DFT results

silicon (space group Fd-3m) with a substitutional gallium concentration of 1.5×10²¹ atoms/cm³ (3.12 at.%), neutral dopants arranged periodically, fixed undoped r2SCAN cell, without spin-orbit interaction by LAK on r2SCAN geometries (remark: the same calculation in HSE06 missed its lab check) → calculated E_g(charged) − E_g(neutral) for the undoped host with as many holes in jellium 0.032 eV, hole optical mass in the jellium-doped pure host at equal carrier density 0.411 mₑ, unscreened plasma energy of the undoped host at the same hole concentration with a jellium background 2.28 eV
crystalline InGaZnO4 (R3m) at a substitutional Hf doping level of 3.1×10²¹/cm³ (Zn-site fraction 25%), non-SOC calculation, crystal with distinct Ga and Zn layers, ordered array of charge-neutral dopants, undoped lattice constants from r2SCAN by TASK on r2SCAN geometries (remark: the same calculation in HSE06 missed its lab check) → calculated electron-induced band gap change in the pristine host (jellium model, equal carrier density) -0.173 eV, absorption-edge blueshift for the pristine host with as many added electrons and a uniform compensating background 2.518 eV, optical effective mass of the undoped host with the same number of electrons added in a jellium background 0.762 mₑ, bare plasma frequency ω_p of the dopant-free host with equally many electrons in jellium 3.33 eV
F-43m SiGe containing 7.3×10²⁰ cm⁻³ of P_Ge defects (3.12% of Ge sites), long-range-ordered alloy, regularly spaced neutral dopants, constrained to the pristine r2SCAN cell, no SO coupling by HSE06 on r2SCAN geometries (remark: this method missed its lab check) → calculated electron-induced band gap change in the pristine host (jellium model, equal carrier density) -0.026 eV, optical effective mass of the undoped host with the same number of electrons added in a jellium background 0.358 mₑ, bare plasma frequency ω_p of the dopant-free host with equally many electrons in jellium 1.68 eV
F-43m InAs containing 5.6×10²⁰ cm⁻³ of Si_In defects (3.12% of In sites), periodic doping, neutral charge state, lattice vectors held at pristine r2SCAN+rVV10 values, SOC off by DFT (r2SCAN) (remark: the same calculation in HSE06 missed its lab check) → calculated electron-induced band gap change in the pristine host (jellium model, equal carrier density) -0.008 eV
Nb-doped ZnO (P63mc, 2.78% of Zn sites substituted, 1.2×10²¹ cm⁻³), periodic array of neutral dopants, at the undoped r2SCAN lattice, site symmetry m, no spin-orbit coupling by HSE06 on r2SCAN geometries (remark: this method missed its lab check; another form is close in energy, and other methods may prefer it) → calculated electron-induced band gap change in the pristine host (jellium model, equal carrier density) -0.136 eV, absorption-edge blueshift for the pristine host with as many added electrons and a uniform compensating background 1.223 eV, optical effective mass of the undoped host with the same number of electrons added in a jellium background 0.437 mₑ, bare plasma frequency ω_p of the dopant-free host with equally many electrons in jellium 1.93 eV
F-43m GaAs containing 8.1×10²⁰ cm⁻³ of Zn_Ga defects (3.7% of Ga sites), neutral dopants arranged periodically, fixed undoped r2SCAN cell, without spin-orbit interaction by HSE06 on r2SCAN geometries (remark: this method missed its lab check) → calculated E_g(charged) − E_g(neutral) for the undoped host with as many holes in jellium -0.024 eV, optical gap widening in a charged cell of the undoped host with as many holes and a uniform negative background 0.465 eV, hole optical mass in the jellium-doped pure host at equal carrier density 0.404 mₑ, unscreened plasma energy of the undoped host at the same hole concentration with a jellium background 1.67 eV
4H-SiC (P63mc) with As on 0.781% of the Si sites (3.8×10²⁰ cm⁻³), periodic array of neutral dopants, site beside 4 C (quasi-cubic), at the undoped r2SCAN lattice, site symmetry 3m, no spin-orbit coupling by DFT (r2SCAN) (remark: the same calculation in HSE06 missed its lab check; another form is close in energy, and other methods may prefer it) → calculated electron-induced band gap change in the pristine host (jellium model, equal carrier density) -0.003 eV, optical effective mass of the undoped host with the same number of electrons added in a jellium background 0.407 mₑ, bare plasma frequency ω_p of the dopant-free host with equally many electrons in jellium 1.13 eV
3C-SiC (F-43m) with Sb on 0.926% of the C sites (4.5×10²⁰ cm⁻³), periodic array of neutral dopants, at the undoped r2SCAN lattice, no spin-orbit coupling by TASK on r2SCAN geometries (remark: the same calculation in HSE06 missed its lab check) → calculated electron-induced band gap change in the pristine host (jellium model, equal carrier density) -0.014 eV, optical effective mass of the undoped host with the same number of electrons added in a jellium background 0.308 mₑ, bare plasma frequency ω_p of the dopant-free host with equally many electrons in jellium 1.42 eV
Si (Fd-3m) with Te on 1.85% of the Si sites (9.2×10²⁰ cm⁻³), periodic array of neutral dopants, at the undoped r2SCAN lattice, no spin-orbit coupling by HSE06 on r2SCAN geometries (remark: this method missed its lab check) → calculated electron-induced band gap change in the pristine host (jellium model, equal carrier density) -0.061 eV, optical effective mass of the undoped host with the same number of electrons added in a jellium background 0.355 mₑ, bare plasma frequency ω_p of the dopant-free host with equally many electrons in jellium 2.67 eV
F-43m SiGe containing 2.2×10²⁰ cm⁻³ of In_Ge defects (0.926% of Ge sites), long-range-ordered alloy, regularly spaced neutral dopants, constrained to the pristine r2SCAN cell, no SO coupling by LAK on r2SCAN geometries (remark: the same calculation in HSE06 missed its lab check) → calculated E_g(charged) − E_g(neutral) for the undoped host with as many holes in jellium 0.004 eV, hole optical mass in the jellium-doped pure host at equal carrier density 0.305 mₑ, unscreened plasma energy of the undoped host at the same hole concentration with a jellium background 0.991 eV
Si:In (Fd-3m, [In] = 7.7×10²⁰ cm⁻³, 1.56% of Si sites), neutral dopants arranged periodically, fixed undoped r2SCAN cell, without spin-orbit interaction by TASK on r2SCAN geometries (remark: the same calculation in HSE06 missed its lab check) → calculated E_g(charged) − E_g(neutral) for the undoped host with as many holes in jellium 0.017 eV, hole optical mass in the jellium-doped pure host at equal carrier density 0.333 mₑ, unscreened plasma energy of the undoped host at the same hole concentration with a jellium background 1.79 eV
InP (F-43m) with Cd on 3.12% of the In sites (6.1×10²⁰ cm⁻³), periodic array of neutral dopants, at the undoped r2SCAN+rVV10 lattice, no spin-orbit coupling by LAK on r2SCAN geometries (remark: the same calculation in HSE06 missed its lab check) → calculated E_g(charged) − E_g(neutral) for the undoped host with as many holes in jellium 0.009 eV, optical gap widening in a charged cell of the undoped host with as many holes and a uniform negative background 0.324 eV, hole optical mass in the jellium-doped pure host at equal carrier density 0.554 mₑ, unscreened plasma energy of the undoped host at the same hole concentration with a jellium background 1.24 eV
2H-MoTe2 (space group P63/mmc) doped with 1.6×10²¹ cm⁻³ niobium occupying 12.5% of the molybdenum sites, bulk layered compound, periodic impurities in the neutral charge state, lattice vectors from r2SCAN+rVV10 before doping, SOC off by HSE06 on r2SCAN+rVV10 geometries (remark: this method missed its lab check) → calculated E_g(charged) − E_g(neutral) for the undoped host with as many holes in jellium -0.039 eV
InAs (F-43m) with C on 3.12% of the As sites (5.6×10²⁰ cm⁻³), periodic array of neutral dopants, at the undoped r2SCAN+rVV10 lattice, no spin-orbit coupling by TASK on r2SCAN geometries (remark: the same calculation in HSE06 missed its lab check) → calculated E_g(charged) − E_g(neutral) for the undoped host with as many holes in jellium 0.012 eV, optical gap widening in a charged cell of the undoped host with as many holes and a uniform negative background 0.376 eV, hole optical mass in the jellium-doped pure host at equal carrier density 0.462 mₑ, unscreened plasma energy of the undoped host at the same hole concentration with a jellium background 1.29 eV
Y-doped ZnO (P63mc, 2.78% of Zn sites substituted, 1.2×10²¹ cm⁻³), neutral dopants arranged periodically, fixed undoped r2SCAN cell, without spin-orbit interaction by LAK on r2SCAN geometries (remark: the same calculation in HSE06 missed its lab check) → calculated electron-induced band gap change in the pristine host (jellium model, equal carrier density) -0.009 eV, absorption-edge blueshift for the pristine host with as many added electrons and a uniform compensating background 1.313 eV, optical effective mass of the undoped host with the same number of electrons added in a jellium background 0.469 mₑ, bare plasma frequency ω_p of the dopant-free host with equally many electrons in jellium 1.86 eV
Si-substituted R3m InGaZnO4 (Ga-site fraction 6.25%, dopant density 7.7×10²⁰ cm⁻³), non-SOC calculation, crystal with distinct Ga and Zn layers, ordered array of charge-neutral dopants, undoped lattice constants from r2SCAN by LAK on r2SCAN geometries (remark: the same calculation in HSE06 missed its lab check) → calculated electron-induced band gap change in the pristine host (jellium model, equal carrier density) 0.010 eV, absorption-edge blueshift for the pristine host with as many added electrons and a uniform compensating background 0.990 eV, optical effective mass of the undoped host with the same number of electrons added in a jellium background 0.393 mₑ, bare plasma frequency ω_p of the dopant-free host with equally many electrons in jellium 1.64 eV
F-43m InAs containing 5.6×10²⁰ cm⁻³ of Cd_In defects (3.12% of In sites), periodic doping, neutral charge state, lattice vectors held at pristine r2SCAN+rVV10 values, SOC off by LAK on r2SCAN geometries (remark: the same calculation in HSE06 missed its lab check) → calculated E_g(charged) − E_g(neutral) for the undoped host with as many holes in jellium 0.005 eV, optical gap widening in a charged cell of the undoped host with as many holes and a uniform negative background 0.357 eV, hole optical mass in the jellium-doped pure host at equal carrier density 0.492 mₑ, unscreened plasma energy of the undoped host at the same hole concentration with a jellium background 1.25 eV
InAs (F-43m) with 6.25% of the As atoms replaced by S (1.1×10²¹ cm⁻³), periodic doping, neutral charge state, lattice vectors held at pristine r2SCAN+rVV10 values, SOC off by TASK on r2SCAN geometries (remark: the same calculation in HSE06 missed its lab check) → calculated electron-induced band gap change in the pristine host (jellium model, equal carrier density) -0.037 eV
Nb-doped ZnO (P63mc, 6.25% of Zn sites substituted, 2.6×10²¹ cm⁻³), neutral dopants arranged periodically, fixed undoped r2SCAN cell, without spin-orbit interaction by HSE06 on r2SCAN geometries (remark: this method missed its lab check) → calculated electron-induced band gap change in the pristine host (jellium model, equal carrier density) -0.273 eV, absorption-edge blueshift for the pristine host with as many added electrons and a uniform compensating background 1.819 eV, optical effective mass of the undoped host with the same number of electrons added in a jellium background 0.531 mₑ, bare plasma frequency ω_p of the dopant-free host with equally many electrons in jellium 2.62 eV
ZnO (P63mc) with Al on 2.78% of the Zn sites (1.2×10²¹ cm⁻³), periodic array of neutral dopants, at the undoped r2SCAN lattice, no spin-orbit coupling by LAK on r2SCAN geometries (remark: the same calculation in HSE06 missed its lab check) → calculated electron-induced band gap change in the pristine host (jellium model, equal carrier density) -0.009 eV, absorption-edge blueshift for the pristine host with as many added electrons and a uniform compensating background 1.313 eV, optical effective mass of the undoped host with the same number of electrons added in a jellium background 0.469 mₑ, bare plasma frequency ω_p of the dopant-free host with equally many electrons in jellium 1.86 eV
hexagonal ZnO (P63mc) in which Zr substitutes for 2.08% of the Zn (dopant concentration 8.8×10²⁰ cm⁻³), neutral dopants arranged periodically, fixed undoped r2SCAN cell, without spin-orbit interaction by LAK on r2SCAN geometries (remark: the same calculation in HSE06 missed its lab check) → calculated electron-induced band gap change in the pristine host (jellium model, equal carrier density) -0.015 eV, absorption-edge blueshift for the pristine host with as many added electrons and a uniform compensating background 1.605 eV, optical effective mass of the undoped host with the same number of electrons added in a jellium background 0.519 mₑ, bare plasma frequency ω_p of the dopant-free host with equally many electrons in jellium 2.16 eV
Ge (Fd-3m) with Bi on 3.12% of the Ge sites (1.4×10²¹ cm⁻³), periodic array of neutral dopants, at the undoped r2SCAN lattice, no spin-orbit coupling, conduction band edge taken at L by HSE06 on r2SCAN geometries (remark: this method missed its lab check; the band edge that is followed isn't the host's outermost in this method) → calculated electron-induced band gap change in the pristine host (jellium model, equal carrier density) -0.025 eV
Ge (Fd-3m) with Ga on 1.56% of the Ge sites (6.8×10²⁰ cm⁻³), periodic array of neutral dopants, at the undoped r2SCAN lattice, no spin-orbit coupling, conduction band edge taken at L by TASK on r2SCAN geometries (remark: the same calculation in HSE06 missed its lab check; the band edge that is followed isn't the host's outermost in this method) → calculated E_g(charged) − E_g(neutral) for the undoped host with as many holes in jellium 0.008 eV
Ge (Fd-3m) with B on 3.12% of the Ge sites (1.4×10²¹ cm⁻³), periodic array of neutral dopants, at the undoped r2SCAN lattice, no spin-orbit coupling, conduction band edge taken at L by TASK on r2SCAN geometries (remark: the same calculation in HSE06 missed its lab check; the band edge that is followed isn't the host's outermost in this method) → calculated E_g(charged) − E_g(neutral) for the undoped host with as many holes in jellium 0.017 eV
GaAs (F-43m) with Te on 6.25% of the As sites (1.4×10²¹ cm⁻³), periodic array of neutral dopants, at the undoped r2SCAN lattice, no spin-orbit coupling by HSE06 on r2SCAN geometries (remark: this method missed its lab check) → calculated electron-induced band gap change in the pristine host (jellium model, equal carrier density) -0.014 eV
GaN (P63mc) with Ge on 2.78% of the Ga sites (1.2×10²¹ cm⁻³), periodic array of neutral dopants, at the undoped r2SCAN lattice, no spin-orbit coupling by TASK on r2SCAN geometries (remark: the same calculation in HSE06 missed its lab check) → calculated electron-induced band gap change in the pristine host (jellium model, equal carrier density) -0.045 eV, absorption-edge blueshift for the pristine host with as many added electrons and a uniform compensating background 1.480 eV, optical effective mass of the undoped host with the same number of electrons added in a jellium background 0.444 mₑ, bare plasma frequency ω_p of the dopant-free host with equally many electrons in jellium 1.95 eV
F-43m InAs containing 5.6×10²⁰ cm⁻³ of Se_As defects (3.12% of As sites), periodic doping, neutral charge state, lattice vectors held at pristine r2SCAN+rVV10 values, SOC off by DFT (r2SCAN) (remark: the same calculation in HSE06 missed its lab check) → calculated electron-induced band gap change in the pristine host (jellium model, equal carrier density) -0.008 eV
3C-SiC (F-43m) at a substitutional P doping level of 4.5×10²⁰/cm³ (0.926% of C sites), neutral dopants arranged periodically, fixed undoped r2SCAN cell, without spin-orbit interaction by DFT (r2SCAN) (remark: the same calculation in HSE06 missed its lab check) → calculated electron-induced band gap change in the pristine host (jellium model, equal carrier density) -0.004 eV, optical effective mass of the undoped host with the same number of electrons added in a jellium background 0.326 mₑ, bare plasma frequency ω_p of the dopant-free host with equally many electrons in jellium 1.38 eV
F-43m InAs containing 6.6×10²⁰ cm⁻³ of Si_In defects (3.7% of In sites), periodic doping, neutral charge state, lattice vectors held at pristine r2SCAN+rVV10 values, SOC off by TASK on r2SCAN geometries (remark: the same calculation in HSE06 missed its lab check) → calculated electron-induced band gap change in the pristine host (jellium model, equal carrier density) -0.023 eV
F-43m SiGe containing 2.2×10²⁰ cm⁻³ of P_Ge defects (0.926% of Ge sites), long-range-ordered alloy, regularly spaced neutral dopants, constrained to the pristine r2SCAN cell, no SO coupling by LAK on r2SCAN geometries (remark: the same calculation in HSE06 missed its lab check) → calculated electron-induced band gap change in the pristine host (jellium model, equal carrier density) -0.001 eV, optical effective mass of the undoped host with the same number of electrons added in a jellium background 0.319 mₑ, bare plasma frequency ω_p of the dopant-free host with equally many electrons in jellium 0.968 eV
2H-WS2 (P63/mmc) with As on 2.08% of the S sites (7.7×10²⁰ cm⁻³), bulk layered crystal, periodic array of neutral dopants, at the undoped r2SCAN+rVV10 lattice, no spin-orbit coupling by HSE06 on r2SCAN+rVV10 geometries (remark: this method missed its lab check) → calculated E_g(charged) − E_g(neutral) for the undoped host with as many holes in jellium -0.039 eV, hole optical mass in the jellium-doped pure host at equal carrier density 0.720 mₑ, unscreened plasma energy of the undoped host at the same hole concentration with a jellium background 1.21 eV
Si:As (Fd-3m, [As] = 9.2×10²⁰ cm⁻³, 1.85% of Si sites), neutral dopants arranged periodically, fixed undoped r2SCAN cell, without spin-orbit interaction by TASK on r2SCAN geometries (remark: the same calculation in HSE06 missed its lab check) → calculated electron-induced band gap change in the pristine host (jellium model, equal carrier density) -0.021 eV, optical effective mass of the undoped host with the same number of electrons added in a jellium background 0.352 mₑ, bare plasma frequency ω_p of the dopant-free host with equally many electrons in jellium 1.90 eV